Calculated properties

Au2Rb4O in C2/m by vdW-DF-cx -> hole conductivity effective mass (directional harmonic mean) 6.957 m₀
Pt3B in P222_1 by HSE12s -> D(E) averaged from about 0.4 eV below to about 0.4 eV above E_F 0.348 states/eV per atom